## Ba2Sc2AsP in No. 74
r²SCAN+SOC results
E_f: -1.1 eV/atom

## MnHfN2 in No. 156
RPA@r²SCAN results
E_f: -0.9 eV/atom

## LuScTi4Co6 in No. 139
PET-OMat-S (machine-learned potential) results
E_f: -0.4 eV/atom

## Ti4CN2 in I4/mmm
DFT (PBEsol) results
remark: doubtful: two programs disagree under PBEsol
E_f: -1.4 eV/atom

## Ti6PtSn in No. 200
MS-B86bl results
E_f: -0.5 eV/atom

## Ga2PbTe4 in C2/m
AM05 results
remark: doubtful: it includes the strain energy of another functional's geometry
E_f: -0.2 eV/atom

## SrNbNiAs2 in No. 119
hybrid DFT (HSE06) results
E_f: -0.8 eV/atom

## BiAsTa2O8 in No. 2
WC results
remark: doubtful: it includes the strain energy of another functional's geometry
E_f: -2.2 eV/atom